AlSb (space group F-43m), +2% biaxial strain in the (111) plane | DFT-r2SCAN | ΔE vs. the undeformed cell: 8.869 meV atom⁻¹ | mean biaxial stress (tension positive): 2.328 GPa